Calculated properties

formula  space group  theory  span between the two doping limits [eV]
AgZnGaS₃  #20  derived from HSE06, and from the study of doping limits (r²SCAN, against HSE06's band edges)  1.25
KSr₂NF₂  #164  derived from HSE06, and from the study of doping limits (r²SCAN, against HSE06's band edges)  0.78
InGa3Se5  P1  derived from HSE06, and from the study of doping limits (r²SCAN+rVV10, against HSE06's band edges)  0.75
ordered MgIn₀.₂Ga₁.₂Al₀.₆Te₄  #5  derived from HSE06, and from the study of doping limits (r²SCAN, against HSE06's band edges)  0.77
MgGa₂GeP₄  #7  derived from HSE06, and from the study of doping limits (r²SCAN, against HSE06's band edges)  0.50
Li₂ZnSiTe₄  #82  derived from HSE06, and from the study of doping limits (r²SCAN, against HSE06's band edges)  0.89
ordered K₀.₅Na₀.₅AlSiTeSe₃  #1  derived from HSE06, and from the study of doping limits (r²SCAN+rVV10, against HSE06's band edges)  0.51
NaAlGeSe₄  #23  derived from HSE06, and from the study of doping limits (r²SCAN+rVV10, against HSE06's band edges)  0.79
NaLiMgSiTe₄  #82  derived from HSE06, and from the study of doping limits (r²SCAN, against HSE06's band edges)  0.60
RbGaGe₄Se₁₀  #82  derived from HSE06, and from the study of doping limits (r²SCAN+rVV10, against HSE06's band edges)  0.93
MgSc₈(SH)₆Se₂S₈  #5  derived from HSE06, and from the study of doping limits (r²SCAN, against HSE06's band edges)  0.66
Zn₈P₂SeS₃Br₂  #81  derived from HSE06, and from the study of doping limits (r²SCAN, against HSE06's band edges)  0.52
Ge₃As₄  #215  derived from HSE06, and from the study of doping limits (r²SCAN, against HSE06's band edges)  1.43
Mg3ZnInGa7Te16  P-4  derived from HSE06, and from the study of doping limits (r²SCAN, against HSE06's band edges)  0.61
LiAlGeSe₄  #82  derived from HSE06, and from the study of doping limits (r²SCAN+rVV10, against HSE06's band edges)  1.24
MgAl₂GeP₄  #82  derived from HSE06, and from the study of doping limits (r²SCAN, against HSE06's band edges)  0.34
LiGaGeSe4  I-4  derived from HSE06, and from the study of doping limits (r²SCAN+rVV10, against HSE06's band edges)  1.14
LiMg₁₄GaS₁₆  #139  derived from HSE06, and from the study of doping limits (r²SCAN, against HSE06's band edges)  0.47
orthorhombic silver aluminum oxide  -  derived from HSE06, and from the study of doping limits (r²SCAN, against HSE06's band edges)  2.40
defect chalcopyrite CdAl₂Te₄  #82  derived from HSE06, and from the study of doping limits (r²SCAN+rVV10, against HSE06's band edges)  1.57
VO₂Br  #11  derived from HSE06, and from the study of doping limits (r²SCAN+rVV10, against HSE06's band edges)  1.83
LiMg₁₄InSeS₁₅  #38  derived from HSE06, and from the study of doping limits (r²SCAN, against HSE06's band edges)  0.74
Li₂MgGeSe₄  #31  derived from HSE06, and from the study of doping limits (r²SCAN+rVV10, against HSE06's band edges)  0.85
AgMg6ScS8  Fm-3m  derived from HSE06, and from the study of doping limits (r²SCAN, against HSE06's band edges)  0.11